Calculated properties

Co$_2$NiSi$_6$ (#12), point defect V$_{Ni}^{×}$, 36-atom supercell by DFT (LDA) → density of states within about 0.4 eV of the Fermi level 0.276 states/eV per atom
IrTe2 (P-3m1), Bi substituting for Te, 1 in 18 by rev-vdW-DF2 → density of states within about 0.4 eV of the Fermi level 0.448 states/eV per atom